* amorphous InGaZnO4 surface with 6.9 OH groups per nm², band of the bend of OH bonded to Ga and In (the 4th highest in wavenumber of 4 such; 2 modes per cell) at the reacting site after the step O-H* + WF6 → O-WF5* + HF, 1.2 nm² surface cell: r²SCAN+rVV10 (remark: one small patch, and a learned potential made the glass; the product may have lower forms) participation of the named motion in the band 26 %
* Hf atom dissolved interstitially in amorphous Ta75Si25, inserted into the largest voids, then relaxed, average over sites: RPBE on r²SCAN geometries (remark: not checked against measurements; a learned potential made the glass) solution energy referenced to bulk Hf 1.61 eV
* the reaction Ni(CH2CHCH2)(Cp)* + O* → Ni(CH2CHCH2)* + cyclo[CH(O)CHCHCHCH]* on Ni(111): harmonic transition-state theory on RPBE//rev-vdW-DF2 (remark: the path may rise further; a lower minimum lies just before the saddle; only an estimate, as no saddle converged) log₁₀(k_1/s⁻¹), forward step, per site with θ = 1 for each adsorbed reactant, T = 200 °C 7.7, log₁₀(k_1/s⁻¹), forward step, per site with θ = 1 for each adsorbed reactant, T = 300 °C 8.5, log₁₀(k_1/s⁻¹), forward step, per site with θ = 1 for each adsorbed reactant, T = 400 °C 9.0
* vitreous Zn2SiO4, reaction Zn-O + CH3OH → Zn-OCH3 + H-O of one molecule with one Zn-O bond, one representative site: d(Zn–O) = 2.01 Å, attacked Zn neighbors 4 O, leaving O neighbors 1 Si + 3 Zn, ∠Zn–O–X = 95°, 123°, 135° from this bond: transition-state theory on r²SCAN+rVV10 (remark: not checked against measurements; a learned potential made the glass; other bonds change too; includes the molecule's move from another atom, where it may react more easily; no tunnelling or back reaction) log10 of the pre-exponential factor in s⁻¹ at 25 °C, including the zero-point contribution 14.6, log10 of the pre-exponential factor in s⁻¹ at 400 °C, including the zero-point contribution 13.5, log10 of the pre-exponential factor in s⁻¹ at 900 °C, including the zero-point contribution 13.1